First-principles data

Task: estimate the PBEsol + Landauer transport result for hcp Ru asymmetric GB, 37°, (-1 -1 2 1)/(-1 1 0 0) (remark: the same calculation in r2SCAN missed its lab check).
Answer: area-normalized resistance 0.860 fΩ m², average probability that an electron coming from the (-1 -1 2 1) grain is reflected 57.9 %, average probability that an electron coming from the (-1 1 0 0) grain is reflected 54.1 % and specific Landauer conductance (per unit area) 0.6507 ×10¹⁵ S/m²